With r2SCAN on r2SCAN+rVV10 geometries, we obtain for Li substituting for Zn at the 180° domain wall on (21-30) in wurtzite ZnO (IDB*-type boundary kinked every 2½ cells, advancing by displacement of its kinks, defect in the -1 charge state, 89 Å² of wall per defect) (remark: not checked against measurements; uncorrected for its images' field, which can attract the wall) a domain-wall step barrier through the defect, easier direction of 0.452 eV, an energy barrier for the domain wall to step through the defect in the harder direction of 0.452 eV, an overall energy barrier for the domain wall to pass the defect, easier direction of 0.544 eV and a highest overall energy barrier for domain-wall motion past the defect in the harder direction of 0.574 eV.
With B2GP-PLYP-D3(BJ)//ωB97X-D3(BJ), we obtain for the gas-phase dissociative electron attachment e⁻ + GaMe2Ph → GaMe2⁻ + Ph (remark: not checked against measurements) a thermodynamic energy threshold E_thr at 0 K of 2.89 eV.
Calculations on a Va_P center in 3C-gallium(III) phosphide (charge 0, spin 1/2, about Cs symmetry, nucleus: Ga with 3 P at 2.39 to 2.49 Å, 3.59 Å from the atom with the most spin) with DD-PBE0 on HSE06 geometries (remark: this charge is never the stable one; rough, as it's sensitive to the k-mesh; the isotropic part lacks core polarization) yield an isotropic hyperfine parameter a(⁶⁹Ga) of 281 MHz and a ⁶⁹Ga anisotropic hyperfine parameter b (A∥ = a + 2b) of 13.2 MHz.
Calculations on an In atom (bonded to 3 O at 2.14 to 2.25 Å and 2 As at 2.66 to 2.91 Å; at the interface) in a stack of Al2O3 on In-terminated InAs(001) with HSE06 ΔSCF (remark: atoms' shifts narrowly missed their lab check; one small model of the interface) yield an In 3d binding energy shift relative to the average inside the InAs layer of 0.43 eV.
Calculations on interstitial H in amorphous Ga-Zn oxide (Ga:Zn = 1:1) (charge -1, with H bonded to Ga at 1.58 Å, and 2.55 Å from the nearest O) with r2SCAN (remark: a learned potential made the glass; this method's wavenumbers just missed their lab check) yield a highest harmonic wavenumber of H of 1810 cm^-1 and a Bader charge on H of -0.43 e.
Calculations on gaseous HNCO (name: isocyanic acid) with CCSD(T)//ωB97X-D3(BJ) (remark: not checked against measurements; the ion is at best metastable) yield a vertical detachment energy of the anion of 0.73 eV.
With harmonic transition-state theory on rev-vdW-DF2, we obtain for the reaction Mo(PhEt)2* → Mo(PhEt)* + PhEt* on Mo(110) precovered with 4.6 H per nm² (1.75 nm² cell, PhEt: ethylbenzene) (remark: this method missed its lab check on clean surfaces' barriers; the path may rise further; only an estimate, as no saddle converged; may be too fast, as any rise to the separated fragments isn't counted) a log10 of the rate constant of the forward reaction in s⁻¹ at 200 °C of 0.8, a log10 of the rate constant of the forward reaction in s⁻¹ at 300 °C of 2.7 and a log10 of the rate constant of the forward reaction in s⁻¹ at 400 °C of 4.1.
Calculations on a Si dangling bond (backed by three O) with added O near the interface of SiO2 on the polar faces of 4H-SiC (4.6 Å into a-SiO2 from interface 1 (a-SiO2 on Si-face (0001) 4H-SiC)) with HSE06 (remark: one site in one model; the passivant also bonds to other atoms) yield a total spin magnetic moment (q = -1) of 0.00 μ_B, an O–Si bond length, the shortest bond of the O atom, in charge state -1 of 1.61 Å and an IAO atomic charge of O for the defect in charge state -1 of -0.92 e.
Calculations on Mg-Ti co-doped wurtzite GaN with 8.33% Mg and 8.33% Ti on the cation sites (fully relaxed, single Ga40Mg4Ti4N48 SQS, single domain) with r2SCAN (remark: not checked against measurements) yield a piezoelectric tensor element e33 of 0.92 C m⁻², a piezoelectric tensor element e31 of -0.40 C m⁻², a piezoelectric tensor element e15 of -0.24 C m⁻² and an e31,f of -0.67 C m⁻².
Calculations on wurtzite GaN containing 8.33 at.% gadolinium relative to total cations (stress-free, one Ga44Gd4N48 SQS, homogeneous ferroelectric reversal along the path through the layered-hexagonal nonpolar reference) with r2SCAN+rVV10 (remark: this method missed its lab check; real films switch at far lower fields) yield a forward-switching intrinsic Ec, from the steepest gradient of the energy–polarization path of 36.5 MV/cm and an Ec (intrinsic, max. path slope, backward) of 36.4 MV/cm.
Calculations on D03 AlCu3 (after r2SCAN structural relaxation) with r2SCAN (remark: the lattice has imaginary phonons at 295 K in one or more functionals) yield a vF (Fermi-surface average) of 12.5 ×10⁵ m/s.
Calculations on gas-phase negative ion formation via e⁻ + CHF2Cl → CHFCl⁻ + F with r2SCAN-D4//ωB97X-D3(BJ) (remark: not checked against measurements) yield a thermodynamic energy threshold E_thr at 0 K of 3.97 eV.